Simulation summary

With r2SCAN meta-GGA, we obtain for the (110) face of Ti₂ZrC₃ (I4/mmm) (film thickness 4.4 Å) an average nearest-neighbor distance of 2.103 angstrom, a separation of the film's two opposite outermost atomic planes of 2.314 angstrom and a smallest interatomic separation of 2.032 angstrom.

Calculations on AgZnPd₁₀ (C2/m) with SG4 yield a cell volume per atom of 14.6 Å³ per atom.

Calculations on the (100) face of AlZnZr₂ (I4/mmm) (film thickness 4.3 Å) with HISS yield an electron work function of 3.60 eV.

Calculations on Sr2Ca6Si3Ge (Pm) with DFT-LDA (remark: doubtful: it includes the strain energy of another functional's geometry) yield a ΔH_mix relative to SrCa₃Ge₂ (Pmc21) and SrCa₃Si₂ (Pmc21) of -0.322 meV per atom.